MnP-type FeAs | r²SCAN | avg. Bader vol. (Fe): 10.7 Å^3 | avg. Bader vol. (As): 17.3 Å^3